* Pd<sub>3</sub>Cu<sub>2</sub>In<sub>2</sub> (space group R-3m, No. 166), -1% (0001) biaxial strain: HSEsol density of states N(E) averaged over approximately E<sub>F</sub> ± 0.2 eV 0.274 states/eV per atom, strain energy per atom 2.933 meV atom⁻¹, mean in-plane stress σ<sub>∥</sub> (positive = tensile) -3.106 GPa